In2AlAs2Sb [#156] / PBEsol / bulk modulus: 54 GPa
SrCaGe2 [#38] / LDA / cell volume per atom: 25.2 A^3/atom